DFT results

| crystal | method | remark | result |
|---|---|---|---|
| HfIr₃ (100) (Pm-3m)/ZrO₂ (001) (P4₂/nmc) interface | r2SCAN+rVV10 | this method failed a lab check: work of separation | work of separation per unit area 2.58 J m-2 |
| LaGe/c-BN (110) stack | DFT-r2SCAN | - | interfacial energy 3.05 J m-2 |
| SrCN₂ (01-12) (R-3m)/WO₃ (001) (P4/nmm) interface | r2SCAN+rVV10 | - | work of separation per unit area 0.50 J m-2; closest atomic contact across the interface 2.46 Å; interfacial dipole -1.65 eV |
| HfN/AlGaN₂ (10-10) stack | DFT-r2SCAN | - | interfacial energy 0.00 J m-2 |